Ru(0001), with a full layer of H in fcc hollows, Al atom (in a molecule with no bond to the surface; bonded to 3 C) of intact adsorbed AlEt3, coverage 0.99 per nm² / RPBE ΔSCF on r²SCAN+rVV10 geometries (remark: not checked against measurements; a charge-transfer final state, so the main line may lie higher) / core-level Al 2p3/2 binding-energy shift (relative to Al bonded to 3 C in gaseous AlEt3, after adding the adsorbate-free surface's work function): -1.80 eV